{"compound": "orthorhombic Zr2Sc2MgN5", "space_group": "Immm", "method": "DFT-r2SCAN", "mass per unit volume [g/cm3]": 5.30, "ΔE vs. competing phases [meV per atom]": 1, "energy of cohesion [eV per atom]": 6.44, "N(EF) [per eV per atom]": 0.13}
{"compound": "FeGaRh2O6", "space_group": "Pc", "method": "r2SCAN+U", "mass per unit volume [g/cm3]": 7.15, "ΔE vs. competing phases [meV per atom]": 53}
{"compound": "ZnBe7O8", "space_group": "P3m1", "method": "DFT-r2SCAN", "mass per unit volume [g/cm3]": 3.58, "ΔE vs. competing phases [meV per atom]": 65, "energy of cohesion [eV per atom]": 5.92}
{"compound": "tetragonal AlHf5Si2", "space_group": "I4/mcm", "method": "DFT-r2SCAN", "mass per unit volume [g/cm3]": 10.73, "ΔE vs. competing phases [meV per atom]": 105, "energy of cohesion [eV per atom]": 6.20, "N(EF) [per eV per atom]": 0.89}
{"compound": "hexagonal ReWVS6", "space_group": "P6_3/m", "method": "r2SCAN+rVV10", "mass per unit volume [g/cm3]": 6.35, "ΔE vs. competing phases [meV per atom]": -2, "energy of cohesion [eV per atom]": 5.34}
{"compound": "hexagonal NbKTe2", "space_group": "P6_3/mmc", "method": "DFT-r2SCAN", "mass per unit volume [g/cm3]": 5.65, "ΔE vs. competing phases [meV per atom]": 72, "energy of cohesion [eV per atom]": 3.73}
{"compound": "La2YPo3", "space_group": "P-3m1", "method": "DFT-r2SCAN", "mass per unit volume [g/cm3]": 7.86, "ΔE vs. competing phases [meV per atom]": 23, "energy of cohesion [eV per atom]": 4.45, "N(EF) [per eV per atom]": 0.74}
{"compound": "monoclinic FeK2O3", "space_group": "C2/c", "method": "r2SCAN+U", "mass per unit volume [g/cm3]": 3.30}
{"compound": "tetragonal Ga4Tl2Te9", "space_group": "P4/m", "method": "DFT-r2SCAN", "mass per unit volume [g/cm3]": 6.25, "ΔE vs. competing phases [meV per atom]": 25, "energy of cohesion [eV per atom]": 2.75}
{"compound": "trigonal MoIn2O6", "space_group": "P321", "method": "DFT-r2SCAN", "mass per unit volume [g/cm3]": 6.37, "ΔE vs. competing phases [meV per atom]": 53, "energy of cohesion [eV per atom]": 4.97}
{"compound": "tetragonal GaAuMg4Si", "space_group": "P4/mmm", "method": "DFT-r2SCAN", "mass per unit volume [g/cm3]": 4.82, "ΔE vs. competing phases [meV per atom]": 82, "energy of cohesion [eV per atom]": 2.77, "N(EF) [per eV per atom]": 0.19}
{"compound": "rhombohedral IrCuO2", "space_group": "R-3m", "method": "DFT-r2SCAN", "mass per unit volume [g/cm3]": 9.78, "ΔE vs. competing phases [meV per atom]": 179, "energy of cohesion [eV per atom]": 4.74}
{"compound": "rhombohedral SnBaTe2", "space_group": "R-3m", "method": "DFT-r2SCAN", "mass per unit volume [g/cm3]": 5.53, "ΔE vs. competing phases [meV per atom]": 71, "energy of cohesion [eV per atom]": 3.58}
{"compound": "monoclinic InAu3O6", "space_group": "C2/m", "method": "DFT-r2SCAN", "mass per unit volume [g/cm3]": 9.73, "ΔE vs. competing phases [meV per atom]": -32, "energy of cohesion [eV per atom]": 3.57}
{"compound": "trigonal Sc3BN", "space_group": "P3m1", "method": "DFT-r2SCAN", "mass per unit volume [g/cm3]": 3.40, "ΔE vs. competing phases [meV per atom]": 249, "energy of cohesion [eV per atom]": 5.52, "N(EF) [per eV per atom]": 0.26}
{"compound": "tetragonal GaTi5HfSbH2", "space_group": "P4/mmm", "method": "DFT-r2SCAN", "mass per unit volume [g/cm3]": 7.13, "energy of cohesion [eV per atom]": 4.42, "N(EF) [per eV per atom]": 0.924}
{"compound": "Y2TeS2", "space_group": "Immm", "method": "DFT-r2SCAN", "mass per unit volume [g/cm3]": 4.05, "ΔE vs. competing phases [meV per atom]": 0, "energy of cohesion [eV per atom]": 5.45}
{"compound": "rhombohedral MgSi2P2Cl2", "space_group": "R-3m", "method": "r2SCAN+rVV10", "mass per unit volume [g/cm3]": 2.36, "ΔE vs. competing phases [meV per atom]": 10}
{"compound": "WSiTe", "space_group": "P4/nmm", "method": "r2SCAN+D4", "mass per unit volume [g/cm3]": 9.52, "ΔE vs. competing phases [meV per atom]": 188, "N(EF) [per eV per atom]": 0.35}
{"compound": "orthorhombic VSnMgO3F3", "space_group": "Pca2_1", "method": "DFT-r2SCAN", "mass per unit volume [g/cm3]": 4.93, "ΔE vs. competing phases [meV per atom]": 37, "energy of cohesion [eV per atom]": 5.17}
{"compound": "cubic Ga2AuLi", "space_group": "Fm-3m", "method": "DFT-r2SCAN", "mass per unit volume [g/cm3]": 9.06, "ΔE vs. competing phases [meV per atom]": 99, "energy of cohesion [eV per atom]": 2.96, "N(EF) [per eV per atom]": 0.23}
{"compound": "hexagonal MoO2F", "space_group": "P6_3/m", "method": "r2SCAN+U", "mass per unit volume [g/cm3]": 3.88, "ΔE vs. competing phases [meV per atom]": 22}
{"compound": "PdGa3", "space_group": "P42/mnm", "method": "DFT-r2SCAN", "mass per unit volume [g/cm3]": 7.00, "ΔE vs. competing phases [meV per atom]": 167, "energy of cohesion [eV per atom]": 3.34, "N(EF) [per eV per atom]": 0.34}
{"compound": "tetragonal Pb2Nb2Te", "space_group": "P4/nmm", "method": "r2SCAN+rVV10", "mass per unit volume [g/cm3]": 9.56, "ΔE vs. competing phases [meV per atom]": 24, "energy of cohesion [eV per atom]": 4.64, "N(EF) [per eV per atom]": 0.54}